DFT results

Calculations on TaAlCu$_4$ in F$\bar{4}$3m, #216 with MACE-MPA-0 (machine-learned potential) yield an E$_f$ of 0.04 eV per atom.

Calculations on Ca$_4$TeO$_3$ in Pm$\bar{3}$m, #221 with MS1 yield an E$_f$ of -2.02 eV per atom.

With HSE06, we obtain for Ta$_2$NbCo$_6$Ga$_3$ in Immm, #71 an E$_f$ of -0.44 eV per atom.

Calculations on AlInGa4P2As4 in C222 with r2SCAN yield an E$_f$ of -0.48 eV per atom.

With r2SCAN, we obtain for W$_2$Cu in Fmmm, #69 an E$_f$ of 0.29 eV per atom.

With PBEsol, we obtain for Mg$_3$GeS$_4$ in I$\bar{4}$2m, #121 an E$_f$ of -1.03 eV per atom.

With N12, we obtain for SrCa3Ag6In2 in R3m an E$_f$ of -0.24 eV per atom.

With r²SCAN+rVV10, we obtain for KGaSSe in C2/m, #12 an E$_f$ of -1.03 eV per atom.

Calculations on LaPt$_2$PdSi$_2$ in P$\bar{3}$m1, #164 with OFR2 (remark: doubtful: it includes the strain energy of another functional's geometry) yield an E$_f$ of -0.98 eV per atom.

Calculations on B$_3$N$_2$Sb in P3m1, #156 with rev-vdW-DF2 yield an E$_f$ of 0.06 eV per atom.

With PBEsol, we obtain for Sc2RhPd in P4/mmm an E$_f$ of -0.94 eV per atom.

With PET-OMAD-S (machine-learned potential), we obtain for CaZnAgSi$_2$ in I$\bar{4}$m2, #119 an E$_f$ of -0.36 eV per atom.

With r2SCAN, we obtain for Na$_4$Cd$_2$S$_2$TeSe in Cm, #8 an E$_f$ of -1.05 eV per atom.

With RPA@r²SCAN, we obtain for ScIn3S6 in R3 an E$_f$ of -1.16 eV per atom.

With r2SCAN, we obtain for InGa3AlP5 in R3m an E$_f$ of -0.51 eV per atom.

Calculations on V$_3$AlC$_2$ in P6$_3$/mmc, #194 with PET-MAD-S 1.6 (machine-learned potential) yield an E$_f$ of -0.64 eV per atom.

With PBEsol, we obtain for MgTiCu2 in P4/mmm an E$_f$ of -0.08 eV per atom.

Measurements on InN (P63mc) find a formation enthalpy of -17 kJ/mol. With HSE06, we obtain for indium nitride (InN) in P$\bar{6}$m2, #187 an E$_f$ of 0.70 eV per atom.

With r2SCAN, we obtain for Nb5Ge in Cmmm an E$_f$ of -0.19 eV per atom.

With MS-PBEl, we obtain for Mg$_5$NbO$_6$ in C2/m, #12 an E$_f$ of -2.23 eV per atom.

Calculations on Sn2SeS in I41/amd with AM05 yield an E$_f$ of -0.46 eV per atom.

With PET-OMAD-S (machine-learned potential), we obtain for V$_4$Cu$_2$CN in P$\bar{3}$m1, #164 an E$_f$ of -0.47 eV per atom.

Calculations on CsTlIn$_2$Cl$_4$ in P2/m, #10 with r2SCAN yield an E$_f$ of -1.29 eV per atom.

With LDA, we obtain for RuPt5 in Cmmm (remark: doubtful: it includes the strain energy of another functional's geometry) an E$_f$ of 0.03 eV per atom.